formula & case & method & remark & ΔBE(Hf 4f7/2) vs. the substrate peak [eV] \\
\hline
amorphous HfO$_{2}$ surface at a coverage of 6.7 F atoms per nm² & surface Hf atom (bonded to 3 O and 3 F; 2.7 Å below the adsorbate-free surface's top heavy atom) beside intact adsorbed H2O2, adsorbate coverage of 0.84 per nm² & PBEsol ΔSCF on r²SCAN+rVV10 geometries & its lab check passed, but had no case like this; one small patch, and a learned potential made the glass; the surface is metastable, as it has a lower form; a bond of the surface opens; less sure for a transition metal in a compound & 0.83 \\